Calculated properties

r2SCAN+rVV10 predicts that the reaction O-SiHMe2* + H2O → O-SiMe2(OH)* + H2 (co-reactant's ligand exchange; following O-H* + SiH2Me2 → O-SiHMe2* + H2; the grafted Si is bonded to one O of the surface) on (101) face of α-cristobalite (SiO2) bearing 4.9 single silanols (≡Si–OH) per square nanometre (1.63 nm² cell) has a zero-point correction to the activation barrier (from the adsorbed state) of -0.08 eV, a zero-point correction to the transition-state energy (relative to the separated reactants) of 0.02 eV, a zero-point correction to the adsorption energy before reaction of 0.10 eV and a zero-point correction to the reaction energy (from the separated reactants to the separated products) of -0.11 eV.